{"formula": "Ge(111):H (1 H per top Ge)", "case": "etch step (*Ge)GeH2F → *GeF + GeH2(g) (GeH2 leaving), computational cell spanning 1.25 nm² in the surface plane", "xc": "r²SCAN+rVV10", "remark": "the saddle covers only part of the step", "Ge-F distance at the transition state (a bond that the reaction forms) [Å]": 1.95, "scissile Ge–F bond length in the transition structure [Å]": 2.03, "TS bond distance of the Ge–Ge bond cleaved in the reaction [Å]": 2.84}
{"formula": "HfO2", "sg": "Pca21", "case": "N on O's site next to Ta on Hf's site, charge +1, spin 1/2, on the O site with 3 Hf at a mean 2.10 Å, about C1 symmetry, nucleus: O with 1 Ta at 2.07 Å and 2 Hf at 2.08 to 2.18 Å, 2.63 Å from the atom with the most spin", "xc": "hybrid DFT (HSE06)", "remark": "the electron may be partly the host's own", "smallest-magnitude principal value of the ¹⁷O hyperfine tensor [MHz]": -1.12, "¹⁷O HFC principal value Aii (second largest in magnitude) [MHz]": -1.36, "principal component of A(¹⁷O) with the largest absolute value [MHz]": -19.8, "core-polarisation term of the isotropic ¹⁷O HFCC [MHz]": 4.93}
{"formula": "initially bare Rh(111), after adsorbing 16.1 Cl per nm²", "case": "reaction HCl(g) → Cl(surface) + 1/2 H2(g), 0.75 nm² cell", "xc": "rev-vdW-DF2//r²SCAN+rVV10", "remark": "r2SCAN+rVV10 missed its lab check; a rebuilt layer, which a real surface needn't reach; r2SCAN+rVV10's magnetism here may be an artefact", "mean energy change of the reaction on going from zero to this coverage [eV]": -0.34}
{"formula": "Q³ α-cristobalite SiO2(101) surface (4.9 SiOH nm⁻²)", "case": "band of the symmetric C-H stretch of CH3 bonded to Si (3 modes per cell) at the reacting site before the step O-SiMe3* + Al2Me6 → O-Al2Me5* + SiMe4 (earlier: SiMe3(NMe2) binds at O-H and loses NMe2 as HNMe2), cell covering 1.6 square nanometres", "xc": "DFT-PBEsol", "remark": "not checked against measurements", "IR intensity per cell with the field normal to the surface [km/mol]": 1.7}
{"formula": "Mo", "sg": "Im-3m", "case": "cleavage through a sheet of Sc on Mo sites in the (100) plane, 2.52 Sc per nm² or 1 per 4 primitive cells of the plane, neutral cell, cut between atomic planes 1.58 Å apart", "xc": "PBEsol on rescaled r²SCAN geometries", "remark": "the same calculation in r2SCAN missed its lab check; may be of another magnetic state", "E_seg per Sc atom (bulk → relaxed cleavage surface, negative values weaken cohesion) [eV]": -1.63, "relative shift of the relaxed separation work from the pure-crystal value [%]": -9.4}
{"formula": "OH-terminated amorphous InGaZnO4 (6.9 OH nm⁻²)", "case": "N atom (bonded to 2 C and Hf, and to Ga of the surface) of intact adsorbed Hf(NEtMe)4, at a coverage of 0.43/nm²", "xc": "r²SCAN+rVV10", "remark": "one small patch, and a learned potential made the glass; the surface is metastable, as it has a lower form; at best metastable, as a reacted form is lower", "bonded N–C distance [Å]": 1.48, "bonded N–Hf distance [Å]": 2.27, "r(N_ads–Ga_surf) [Å]": 2.00, "z coordinate relative to the highest non-hydrogen atom of the slab without adsorbate [Å]": 1.2}
{"formula": "amorphous In-Ga-O with In:Ga = 1:5", "case": "O atom (bonded to 3 Ga; 1.68 Å from the defect) at interstitial H (charge -1; as a hydroxyl; nearest metals Ga at 2.2 Å, In at 2.6 Å, Ga at 2.8 Å, Ga at 2.8 Å and Ga at 3.1 Å)", "xc": "DFT (r2SCAN)", "remark": "such values missed their lab check; a learned potential made the glass; metals trap two of the electrons, and in HSE06 such forms are almost never as stable as charge +1; includes a lasting rearrangement of the glass", "C_Q(¹⁷O) [MHz]": 3.59, "quadrupolar asymmetry parameter ηQ": 0.20}
{"formula": "bare tetragonal SrTiO3(001), SrO-ended", "case": "ordered monolayer of the amine C4H11N (R-NH2 → RNH2*, R = butyl), 4.95 molecules per nm², 3 per cell", "xc": "BEEF-vdW on rev-vdW-DF2 geometries", "remark": "not checked against measurements", "ΔE_rxn per molecule (vs uncoated surface + gas, negative if favourable) [eV]": -0.78}
{"formula": "alpha-Al2O3", "case": "Ru_i defect, charge -1, spin 1/2, about C1 symmetry, nucleus: O with 3 Al at 1.80 to 1.97 Å, 2.77 Å from the atom with the most spin", "xc": "r²SCAN on HSE06 geometries", "remark": "this charge is never the stable one; in a test radical the isotropic part was over 25% off the all-electron value", "¹⁷O A_iso [MHz]": -87.0, "anisotropic part b of the ¹⁷O hyperfine interaction (A∥ = a_iso + 2b) [MHz]": -7.99}
{"formula": "N vacancy with added O near the interface of SiO2 on Si3N4 (model 2)", "case": "0.0 Å into the a-Si3N4 from interface 1", "xc": "hybrid DFT (HSE06)", "remark": "one site in one model; not checked against measurements", "reaction energy of passivation with O2 as the atomic reservoir, EF at midgap of amorphous Si3N4 (negative if exothermic) [eV]": -4.65, "H2O passivation energy with H2 as by-product, negative when exothermic, Fermi level mid-gap in amorphous Si3N4 [eV]": -2.04}
{"formula": "La interstitial in a-W2C", "case": "relaxed from the largest voids, site-averaged", "xc": "DFT (r2SCAN)", "remark": "not checked against measurements; a learned potential made the glass", "E_sol vs. bulk La [eV]": 2.35}
{"formula": "W substituting for Al at the Σ11 (113)[1-10] symmetric tilt grain boundary of L1₂ Al3Sc", "case": "0.9 solutes per nm² of boundary", "xc": "DFT (r2SCAN)", "shortest W–Al interatomic distance [Å]": 2.82, "shortest W–Sc interatomic distance [Å]": 2.89, "W solute Bader net charge [e]": -1.81, "expansion normal to the boundary relative to the clean boundary [Å]": 0.01}
{"formula": "gas-phase formation of SiH3I and SiI(CH3)3 from SiH2I2 and SiH(CH3)3 via ligand exchange", "xc": "CCSD(T)//ωB97X-D3(BJ)", "remark": "not checked against measurements", "H(products) − H(reactants) at 298 K [kJ mol⁻¹]": -23.9}
{"formula": "amorphous In-Ga-O with In:Ga = 1:1", "case": "Ga atom (with a share of the trapped electrons; neighbours O at 1.83, 1.85 and 1.94 Å; nearest metal In at 2.57 Å; 1.59 Å from the defect) at an O vacancy (charge 0; the missing O was bonded to 1 In and 2 Ga; nearest metals In at 1.3 Å, Ga at 1.6 Å, In at 3.5 Å, Ga at 3.5 Å and Ga at 3.5 Å)", "xc": "HSE06 on r²SCAN geometries", "remark": "such values missed their lab check; a learned potential made the glass; includes a lasting rearrangement of the glass", "⁷¹Ga quadrupole coupling C_Q (eQV_zz/h) [MHz]": 19.3, "quadrupolar asymmetry parameter ηQ": 0.70}
{"formula": "free-standing Hf0.5Zr0.5O2 slab (parent phase: polar orthorhombic Pca21, orientation: (001), cation layers: 6)", "case": "polar axis c, Hf and Zr in alternating planes, 1×2 cell, with 2 OH⁻ on the positive face and 2 H⁺ on the negative face, doped with 2 Nd for Hf and 1 O vacancy per 53 Å² cell, dopants in the outermost cation layer at the positive face", "xc": "r²SCAN+rVV10", "remark": "not checked against measurements; includes a lasting rearrangement of the host", "average effective coordination number of Nd": 6.25, "average Nd bond length [Å]": 2.418, "average Bader effective charge of Nd [e]": 2.19, "closest Nd···Nd contact distance [Å]": 3.64, "shortest Nd–V_O distance [Å]": 2.04, "avg. bond-vector change (far from dopants) [Å]": 0.01}
{"formula": "NiSi2", "sg": "Fm-3m, cubic", "case": "Rh in solid solution, element-rich limits at μi = μi(pure element) or where a vacancy formation energy reaches zero, other compounds neglected", "xc": "DFT (r2SCAN)", "remark": "not checked against measurements", "equilibrium Ea for interstitial diffusion from the ground-state site, Ni-rich [eV]": 4.55, "equilibrium Ea for interstitial diffusion from the ground-state site, Si-rich [eV]": 4.82}
{"formula": "amorphous indium gallium zinc oxide with an atomic ratio of In:Ga:Zn = 1:4:1", "case": "O atom (neighbours Ga at 1.80 Å (which has 4 O), Ga at 2.00 Å (5 O), In at 2.15 Å (6 O); 3.67 Å from the defect) at an O vacancy holding one H (charge -1; as H on metal; the missing O was bonded to 1 In, 2 Ga and 1 Zn; nearest metals Ga at 1.7 Å, Zn at 2.1 Å, In at 2.3 Å, Ga at 2.6 Å and Ga at 3.4 Å)", "xc": "HSE06 ΔSCF on r²SCAN geometries", "remark": "not checked against measurements; a learned potential made the glass; metals trap two of the electrons, and in HSE06 such forms are almost never as stable as charge +1; includes a lasting rearrangement of the glass; without the cell's charged background, about 0.2 eV higher per unit of positive charge", "O 1s chemical shift in binding energy, referenced to the average of all O sites in the defect-free film [eV]": -0.48}
{"formula": "hydroxylated monoclinic ZrO2 (-111) facet with 4.5 μ-OH groups per nm²", "case": "surface Zr atom (bonded to 6 O, and to O of the adsorbate; 1.3 Å below the adsorbate-free surface's top heavy atom) beside reacted SOCl2 (split into OS (on O and Zr), HCl (with H from the slab, on Zr) and Cl (on Zr)), at a coverage of 0.75/nm²", "xc": "HSE06 ΔSCF on r²SCAN+rVV10 geometries", "remark": "its lab check passed, but had no case like this; other products may be lower; less sure for a transition metal in a compound", "XPS chemical shift of Zr 3d5/2 from the substrate component [eV]": 0.37}
{"formula": "structural model 3 of SiO2 on (001)-oriented Si", "case": "O atom (bonded to 2 Si at 1.61 to 1.62 Å with an angle of 155°; 4.1 Å from the defect's centre; 0.3 Å into the amorphous SiO2 from the interface) at a Si vacancy with added 3 H (charge 0; spin moment 1 μB; 3.3 Å into the Si from the interface) in a stack", "xc": "HSE06 ΔSCF", "remark": "atoms' shifts narrowly missed their lab check; one small model of the interface; the mean of any spin-split line", "O 1s core-level shift relative to the same atom in the defect-free structure [eV]": 0.03}
{"formula": "reaction Zr(CH3O)(MeCp)2(CH3)* → Zr(cyclo[C(CH2)CHCHCHCH])(CH3O)(MeCp)(CH3)* + H* on Al-terminated D023-ZrAl3(110)", "xc": "optB88-vdW//rev-vdW-DF2", "remark": "this method puts whole depositions too far uphill", "energy change of the surface reaction, each species adsorbed on its own [eV]": -0.03}
{"formula": "splitting of surface-bound CH3CH2I into surface-bound CH2CH2I and one H adatom on Ru(0001) with C6H5C2H5 preadsorbed at an areal density of 1.3 nm⁻²", "case": "1.59 nm² cell, PhEt: ethylbenzene", "xc": "rev-vdW-DF2", "remark": "a reactant or product has no intact minimum; further bonds break past the saddle", "stretched C-H bond length in the TS geometry (bond breaking) [Å]": 1.18, "absolute value of the transition-state imaginary frequency, frozen slab [cm-1]": 57, "total net Bader charge of the adsorbed species in the TS geometry [e]": -0.12, "ZPE(TS) − ZPE(reactant state) [eV]": -0.10}
{"formula": "WSi2", "sg": "I4/mmm, tetragonal", "case": "carbon trapped by the tungsten vacancy, C coordination: 5 Si, incl. E_f(V_W) vs. elemental W, C source: CH4, H2 released", "xc": "DFT (r2SCAN)", "remark": "not checked against measurements; vacancy energies converge slowly with the cell's size in this crystal", "dissolution energy neglecting zero-point vibrations [eV]": 7.36, "ZPE-corrected solution energy [eV]": 6.81}
{"formula": "oxygen vacancy (V_O) in amorphous indium gallium magnesium oxide with In:Ga:Mg = 1:1:1", "case": "mean over 6 sites with 1 In + 1 Ga + 1 Mg around the O site, Fermi level at the conduction band minimum, against ½O2", "xc": "hybrid DFT (HSE06)", "remark": "a learned potential made the glass; not checked against measurements", "E_form, charge state +2 [eV]": 4.50}
{"formula": "amorphous indium gallium zinc oxide with an atomic ratio of In:Ga:Zn = 2:1:2", "case": "In atom (bonded to 5 O; 3.53 Å from the defect) at interstitial H (charge +1; as a hydroxyl; nearest metals Zn at 2.3 Å, Ga at 2.5 Å, Zn at 2.5 Å, In at 2.7 Å and Ga at 2.9 Å)", "xc": "DFT (r2SCAN)", "remark": "not checked against measurements; a learned potential made the glass; without the cell's charged background, about 0.2 eV higher per unit of positive charge; with the core hole its sign may differ", "initial-state indium 1s core-electron binding energy minus its mean value in the film without defects [eV]": 0.45, "defect-induced initial-state shift in the In 1s binding energy of the same atom [eV]": -0.14}